Task: estimate the PBE result for MgCN2 (space group No. 166).
Answer: calculated minimum direct energy gap 4.696 eV